Simulation summary

ZrFe₄Zn₈ (I4/mmm) was studied in r²SCAN, where its ħω_p equals 2.97 eV, its r.m.s. Fermi speed equals 2.73 ×10⁵ m/s, its ρ0λ product equals 16.2 ×10⁻¹⁶ Ω m², its ħω_p,min equals 2.95 eV, its plasma frequency along the direction where it is highest equals 3.00 eV and its resistivity scaling figure of merit ρλ for the best axis equals 15.2 ×10⁻¹⁶ Ω m².